First-principles data

We ran HSE06-D3//r2SCAN+rVV10 on HfCp(NMe2)3 adsorbed on Ge(100)-(2×1), with one Cl on each dimer atom (coverage 0.78 per nm², intact) (remark: not checked against measurements; the gap nearly closes, so it's sensitive to the cell and method; at best metastable, as a reacted form is lower in r2SCAN+rVV10) and found that its ΔE_ads (negative means binding) is -0.65 eV.

When an O atom (neighbours Ga at 1.84 Å (which has 4 O), Ga at 1.88 Å (5 O), In at 2.24 Å (5 O); 3.86 Å from the defect) at an O vacancy (charge +2; the missing O was bonded to 2 In and 1 Ga; nearest metals In at 2.1 Å, In at 2.7 Å, Ga at 3.0 Å, Ga at 3.1 Å and Ga at 3.2 Å) in amorphous In-Ga oxide (In:Ga = 1:1) is calculated with LAK ΔSCF on r2SCAN geometries (remark: not checked against measurements; a learned potential made the glass; includes a lasting rearrangement of the glass; without the cell's charged background, about 0.2 eV higher per unit of positive charge), the XPS chemical shift ΔE_b of the O 1s level relative to its mean in the defect-free film is 0.02 eV.

We ran DFT (PBEsol) on Gd-doped polar orthorhombic ZrO2 (Pca2₁) with Gd on 6.25% of cation sites and charge-compensating vacancies on 1.56% of O sites ((111)-oriented film, ε = -1% (biaxial), one Zr30Gd2O63 special quasirandom structure, monodomain, x1 along the long cell axis, x3 along P referenced to fluorite) (remark: not checked against measurements) and found that its piezoelectric stress coefficient e31 is -0.20 C m⁻², its piezoelectric stress coefficient e32 is -1.54 C m⁻², its piezoelectric stress coefficient e15 is 0.01 C m⁻² and its piezoelectric stress coefficient e24 is 0.97 C m⁻².

We ran transition-state theory on r2SCAN+rVV10 on the reaction [C2H5S]* + HfCl4 → Cl* + [C2H5S]HfCl3 at a full inhibitor layer of diethyl sulfide (bound by Et2S → C2H5S* + C2H5*; 2.5 per nm²) on bare Ru(0001) slab (1.57 nm² periodic slab, gas held at 10 Pa) (remark: not checked against measurements; from a constrained structure, not a true saddle; the products lie above the transition state; the separated products may be too high; with estimated vibrations) and found that its log10(net TOF / s⁻¹) at 150 °C, without competing reactions is -14.4, its log10(net TOF / s⁻¹) at 250 °C, without competing reactions is -8.0 and its log10(net TOF / s⁻¹) at 350 °C, without competing reactions is -4.6.

We ran ωB97X-D3(BJ) on gaseous HfCl3(StBu) (name: (tert-butanethiolato)trichlorohafnium) and found that its shortest center-to-ligand Hf-Cl distance is 2.316 Å, its maximum Hf–Cl distance (central atom to ligand) is 2.334 Å, its r(Hf-S) is 2.385 Å, its min ∠Cl-Hf-Cl is 109 °, its widest Cl–Hf–Cl angle is 111 ° and its smallest Cl–Hf–S bond angle is 103 °.

When the reaction HfCl4 → HfCl4* (between the inhibitors) at a full inhibitor layer of (dimethylamino)trimethylsilane (bound by SiMe3(NMe2) + H* → SiC3H9* + C2H7N; 3.4 per nm²), less one molecule per cell, on OH-terminated amorphous InGaZnO4 (6.9 OH nm⁻²) (1.16 nm² periodic slab, gas held at 10 Pa) is calculated with transition-state theory on r2SCAN+rVV10 (remark: not checked against measurements; from a constrained structure, not a true saddle; one patch of a glass that a learned potential made; the slab has a lower form; the top may be a constrained point on the way into the layer; with estimated vibrations), the log10(net TOF / s⁻¹) at 150 °C, without competing reactions is 1.0, the log10(net TOF / s⁻¹) at 250 °C, without competing reactions is 0.6 and the log10(net TOF / s⁻¹) at 350 °C, without competing reactions is 0.5.

When the Mg–K pair (neutral atoms, isolated) (lowest electronic state found, head-on collision, vs. center-of-mass energy) is calculated with scalar-relativistic ωB97M-V (remark: not checked against measurements), the minimum internuclear distance at a collision energy of 1 eV is 2.628 Å, the minimum internuclear distance at a collision energy of 3 eV is 2.146 Å, the minimum internuclear distance at a collision energy of 10 eV is 1.603 Å, the minimum internuclear distance at a collision energy of 30 eV is 1.256 Å, the minimum internuclear distance at a collision energy of 100 eV is 0.905 Å and the minimum internuclear distance at a collision energy of 300 eV is 0.626 Å.

We ran ωB97M-V/C-PCM//B3LYP-D4 on aqueous-phase, H2PO4⁻-mediated Si–N hydrolysis of the SiN_x cluster model Si(NH2)3-N(SiH3)2 (with 3 extra explicit water molecules and 1 M etchant, via an associative route) (remark: this method missed its lab check; the change with temperature is unreliable; probably overstates the barrier, as another protonated group would leave first; a lower path may exist; ωB97M-V's Si-N barriers are far below those from measured etch rates) and found that its log₁₀(k_TST/s⁻¹) per bond (80 °C, [etchant] = 1 M) is -5.9 and its log₁₀(k_TST/s⁻¹) per bond (160 °C, [etchant] = 1 M) is -2.2.

We ran transition-state theory on r2SCAN+rVV10 on the reaction [C4H9S]* + InMe3 → Me* + [C4H9S]InMe2* (InMe3 = trimethylindium) at a full inhibitor layer of butanethiol (bound by BuSH → C4H9S* + ½ H2; 5.9 per nm²), less one molecule per cell, on bare Mo(110) slab (1.54 nm² periodic slab, gas held at 10 Pa) (remark: not checked against measurements; from a constrained structure, not a true saddle; with estimated vibrations) and found that its log10 of the attempt frequency for reaction from the adsorbed state in s⁻¹ at 250 °C is 10.8 and its log10 of the rate constant from the adsorbed state in s⁻¹ at 250 °C is 12.5.

When the gas-phase dissociative electron attachment e⁻ + GeMe(OH)3 → GeMe(OH)2 + OH⁻ is calculated with r2SCAN-D4//ωB97X-D3(BJ) (remark: not checked against measurements), the thermochemical threshold E_th(0 K) is 2.74 eV.

We ran r2SCAN+rVV10 on a shorted capacitor of tetragonal (P4mm) BaTiO3 (001) between Ir-ended IrAl(001) electrodes (17 cation planes thick, ending in BaO, CsCl-type IrAl strained to fit the film, abrupt single-domain model, at the interface that the polarization points toward) (remark: not checked against measurements; the electrode is strained by up to 6.2%) and found that its interface distance d from the film's terminal cations to the electrode's first atomic layer is 3.17 Å, its corrugation of the electrode plane nearest the film is 0.01 Å, its σ_Bader (electrode half next to the interface) is -2.12 e/nm², its mean Bader charge on the outermost oxygen atoms of the film is -1.22 e and its largest outward offset of the film's O from its terminal cation layer is -0.20 Å.

We ran ωB97M-V//PBE0-D3(BJ) on the gas-phase reaction Sn(NHMe)4 → SnH(NHMe)3 + HN=CH2 (remark: not checked against measurements) and found that its one-step activation enthalpy at 298 K is 232.4 kJ mol⁻¹, its one-step activation free energy at 298 K and 1 bar is 235 kJ mol⁻¹, its one-step activation free energy at 500 K and 1 bar is 235 kJ mol⁻¹ and its one-step activation free energy at 700 K and 1 bar is 235 kJ mol⁻¹.